DD-PBE0 on HSE06 geometries run on alpha-quartz silicon(IV) oxide in P3221, B at the Si position next to Cu in an interstitial position, charge -1, spin 1/2, about C2 symmetry, nucleus: Cu with 2 O at 2.07 Å and 1 Si at 2.34 Å, part of the defect and with the most spin (remark: transition-metal guests' couplings missed their lab check; this charge is never the stable one; the orbital term is left out, and may be large) finished: axial hyperfine parameter b of copper-63 (A∥ = a_iso + 2b) = 39.4 MHz
PBEsol on HSE06 geometries run on diamond cubic Si in Fd-3m, Cu on Si's site, charge +1, spin 1, about C3v symmetry, nucleus: Cu with 4 Si at 2.35 to 2.42 Å, part of the defect and with the most spin (remark: transition-metal guests' couplings missed their lab check; the ground state is unsure; the orbital term is left out, and may be large) finished: axial hyperfine parameter b of copper-63 (A∥ = a_iso + 2b) = -24.3 MHz